First-principles data

r²SCAN predicts that Y3In2Al2GaN8 [Cm] has a reciprocal of the direction-averaged inverse hole effective mass of 1.393 m_e.

PBE+D3(BJ) predicts that rhombohedral CdO₃Sn [#155] ((0001) biaxial strain, ε = -3%) (remark: doubtful: the gap is so narrow that the bands may be inverted) has a reciprocal of the direction-averaged inverse hole effective mass of 1.478 m_e.

GGA-PBE gives monoclinic Al₃O₈ScZn₂ [#8] (remark: doubtful) a reciprocal of the direction-averaged inverse hole effective mass of 2.223 m_e.

r²SCAN gives tetragonal ordered Na₀.₅Li₀.₅H [#123] a reciprocal of the direction-averaged inverse hole effective mass of 0.736 m_e.